Calculated properties

| formula | space group | system | functional | result | experimental value |
|---|---|---|---|---|---|
| Sr₂PtGe | No. 160 | - | LDA | elastic constant C33 31.24 GPa; elastic constant C44 3.51 GPa; Poisson's ratio (Hill average) 0.363 | - |
| Mg₂ZrTiIr₂Zn₂ | No. 115 | - | r2SCAN | elastic constant C33 182.8 GPa; elastic constant C44 76.95 GPa; Poisson's ratio (Hill average) 0.336; longitudinal speed of sound in a polycrystal 4.808 km/s; transverse speed of sound in a polycrystal 2.388 km/s; elastic Debye temperature 316.9 K | - |
| W2RuPt2Si4 | P3m1 | - | PBEsol | elastic constant C33 293.5 GPa; elastic constant C44 46.75 GPa; Poisson's ratio (Hill average) 0.384; longitudinal speed of sound in a polycrystal 4.954 km/s; transverse speed of sound in a polycrystal 2.152 km/s; elastic Debye temperature 285.6 K | - |
| Ti₂NiAl₃ | No. 166 | - | r2SCAN | elastic constant C33 288.4 GPa; elastic constant C44 100.8 GPa; Poisson's ratio (Hill average) 0.200; longitudinal speed of sound in a polycrystal 7.931 km/s; transverse speed of sound in a polycrystal 4.855 km/s; elastic Debye temperature 651.4 K | - |
| YNi₂TaO₆ | No. 146 | - | r2SCAN | elastic constant C33 227.5 GPa; elastic constant C44 77.78 GPa; largest spin moment on one atom 1.624 μB; Poisson's ratio (Hill average) 0.319; longitudinal speed of sound in a polycrystal 6.082 km/s; transverse speed of sound in a polycrystal 3.136 km/s | - |
| Ba₃Mo₂O₉ | No. 166 | - | PBEsol | elastic constant C33 166.2 GPa; elastic constant C44 48.52 GPa; Poisson's ratio (Hill average) 0.270; longitudinal speed of sound in a polycrystal 5.355 km/s; transverse speed of sound in a polycrystal 3.005 km/s; elastic Debye temperature 415.5 K | - |
| Nb₂CSb MAX phase | No. 194 | - | r2SCAN | elastic constant C33 285.7 GPa; elastic constant C44 115.0 GPa; Poisson's ratio (Hill average) 0.300; longitudinal speed of sound in a polycrystal 5.880 km/s; transverse speed of sound in a polycrystal 3.141 km/s; elastic Debye temperature 414.8 K | - |
| SrCd₄Ge₃ | No. 123 | - | r2SCAN | elastic constant C33 76.59 GPa; elastic constant C44 27.35 GPa; Poisson's ratio (Hill average) 0.335; longitudinal speed of sound in a polycrystal 3.510 km/s; transverse speed of sound in a polycrystal 1.750 km/s; elastic Debye temperature 203.6 K | - |
| MoOCl4 | I4 | - | r2SCAN+rVV10 | elastic constant C33 48.43 GPa; elastic constant C44 11.54 GPa; Poisson's ratio (Hill average) 0.221 | - |
| CuGaCl₄ | No. 82 | - | PBEsol | elastic constant C33 22.00 GPa; elastic constant C44 10.62 GPa; longitudinal speed of sound in a polycrystal 2.360 km/s; transverse speed of sound in a polycrystal 1.452 km/s; elastic Debye temperature 163.5 K | - |
| Ni₂B | No. 194 | - | r2SCAN | elastic constant C33 386.1 GPa; elastic constant C44 77.91 GPa; Poisson's ratio (Hill average) 0.385; longitudinal speed of sound in a polycrystal 6.037 km/s; transverse speed of sound in a polycrystal 2.607 km/s; elastic Debye temperature 420.3 K | - |
| La₄Ga₃ | No. 148 | - | PBEsol | elastic constant C33 69.94 GPa; elastic constant C44 9.09 GPa; Poisson's ratio (Hill average) 0.390; longitudinal speed of sound in a polycrystal 3.044 km/s; transverse speed of sound in a polycrystal 1.291 km/s; elastic Debye temperature 146.1 K | - |
| Cs₅CoSO₂ | No. 123 | - | PBEsol | elastic constant C33 47.91 GPa; elastic constant C44 5.62 GPa; Poisson's ratio (Hill average) 0.338; longitudinal speed of sound in a polycrystal 2.780 km/s; transverse speed of sound in a polycrystal 1.375 km/s; elastic Debye temperature 141.6 K | - |
| Ti4ZrFe5 | P4/mmm | at 6 GPa | r2SCAN | elastic constant C33 427.9 GPa; elastic constant C44 86.37 GPa; Poisson's ratio (Hill average) 0.287; longitudinal speed of sound in a polycrystal 7.098 km/s; transverse speed of sound in a polycrystal 3.881 km/s; elastic Debye temperature 549.6 K | - |
| Cs₃RbSe₂ | No. 115 | - | LDA | elastic constant C33 27.63 GPa; elastic constant C44 2.16 GPa; Poisson's ratio (Hill average) 0.396; longitudinal speed of sound in a polycrystal 2.385 km/s; transverse speed of sound in a polycrystal 0.991 km/s; elastic Debye temperature 94.50 K | - |
| Nb₂Co₂SiGe | No. 115 | - | PBEsol | elastic constant C33 351.8 GPa; elastic constant C44 109.6 GPa; Poisson's ratio (Hill average) 0.271; longitudinal speed of sound in a polycrystal 6.786 km/s; transverse speed of sound in a polycrystal 3.802 km/s; elastic Debye temperature 514.5 K | - |
| TiNbSi₂As₂ | No. 99 | - | r2SCAN | elastic constant C33 305.0 GPa; elastic constant C44 88.84 GPa; Poisson's ratio (Hill average) 0.210; longitudinal speed of sound in a polycrystal 6.910 km/s; transverse speed of sound in a polycrystal 4.184 km/s; elastic Debye temperature 547.2 K | - |
| GeS2 | P42/nmc | - | LDA | elastic constant C33 36.05 GPa; elastic constant C44 14.98 GPa; Poisson's ratio (Hill average) 0.279 | - |
| InGaMgSe₄ | No. 160 | - | PBEsol+D3 | elastic constant C33 74.60 GPa; elastic constant C44 5.28 GPa; Poisson's ratio (Hill average) 0.402; longitudinal speed of sound in a polycrystal 3.613 km/s; transverse speed of sound in a polycrystal 1.466 km/s; elastic Debye temperature 168.6 K | - |
| As2Se3 | P-3m1 | - | r2SCAN+D3(BJ) | elastic constant C33 46.84 GPa; elastic constant C44 10.33 GPa; Poisson's ratio (Hill average) 0.270 | As2Se3 (amorphous): Poisson's ratio 0.29 |
| Co₂WSi₃ | No. 115 | - | r2SCAN | elastic constant C33 371.9 GPa; elastic constant C44 106.5 GPa; Poisson's ratio (Hill average) 0.276; longitudinal speed of sound in a polycrystal 6.811 km/s; transverse speed of sound in a polycrystal 3.790 km/s; elastic Debye temperature 529.0 K | - |
| Na₂PdCl₆ | No. 148 | - | rev-vdW-DF2 | elastic constant C33 20.09 GPa; elastic constant C44 9.08 GPa; Poisson's ratio (Hill average) 0.279 | - |
| SiGeO₄ | No. 82 | - | PBEsol | elastic constant C33 61.87 GPa; elastic constant C44 20.86 GPa; longitudinal speed of sound in a polycrystal 4.362 km/s; transverse speed of sound in a polycrystal 2.736 km/s; elastic Debye temperature 360.8 K | - |
| LaRu₂AsP | No. 107 | - | PBEsol | elastic constant C33 94.28 GPa; elastic constant C44 67.18 GPa; Poisson's ratio (Hill average) 0.254; longitudinal speed of sound in a polycrystal 4.943 km/s; transverse speed of sound in a polycrystal 2.837 km/s; elastic Debye temperature 360.4 K | - |
| Ba5Bi2OTe | P4/mmm | - | HSE06 | elastic constant C33 56.68 GPa; elastic constant C44 15.04 GPa; Poisson's ratio (Hill average) 0.254; longitudinal speed of sound in a polycrystal 3.145 km/s; transverse speed of sound in a polycrystal 1.806 km/s; elastic Debye temperature 175.7 K | - |
| Ta₂Ni₂AlIn | No. 115 | at the lattice parameters of Ta₂Pt₂AlIn | HSE06 | elastic constant C33 169.9 GPa; elastic constant C44 62.33 GPa; Poisson's ratio (Hill average) 0.194; longitudinal speed of sound in a polycrystal 4.337 km/s; transverse speed of sound in a polycrystal 2.672 km/s; elastic Debye temperature 328.5 K | - |
| HfMo₃N₂ | No. 99 | - | r2SCAN | elastic constant C33 502.1 GPa; elastic constant C44 121.8 GPa; Poisson's ratio (Hill average) 0.277; longitudinal speed of sound in a polycrystal 6.698 km/s; transverse speed of sound in a polycrystal 3.722 km/s; elastic Debye temperature 531.5 K | - |
| ZrTiPt2Si2 | R3m | - | HSE06 | elastic constant C33 298.8 GPa; elastic constant C44 69.08 GPa; Poisson's ratio (Hill average) 0.310; longitudinal speed of sound in a polycrystal 5.540 km/s; transverse speed of sound in a polycrystal 2.905 km/s; elastic Debye temperature 371.0 K | - |
| CsKPdSi₂ | No. 156 | at the lattice parameters of CsRbPdSi₂ | LDA | elastic constant C33 174.1 GPa; elastic constant C44 1.37 GPa; Poisson's ratio (Hill average) 0.310 | - |
| BaPbRhGe2 | I4mm | - | HSE06 | elastic constant C33 129.8 GPa; elastic constant C44 30.15 GPa; Poisson's ratio (Hill average) 0.291; longitudinal speed of sound in a polycrystal 3.881 km/s; transverse speed of sound in a polycrystal 2.106 km/s; elastic Debye temperature 244.1 K | - |
| WCo₄Ga₃ | No. 123 | - | r2SCAN | elastic constant C33 264.7 GPa; elastic constant C44 150.2 GPa; Poisson's ratio (Hill average) 0.304; longitudinal speed of sound in a polycrystal 5.749 km/s; transverse speed of sound in a polycrystal 3.052 km/s; elastic Debye temperature 446.1 K | - |
| Ca₂BiI | No. 123 | - | PBEsol | elastic constant C33 99.37 GPa; elastic constant C44 12.73 GPa; Poisson's ratio (Hill average) 0.266; longitudinal speed of sound in a polycrystal 3.268 km/s; transverse speed of sound in a polycrystal 1.844 km/s; elastic Debye temperature 190.6 K | - |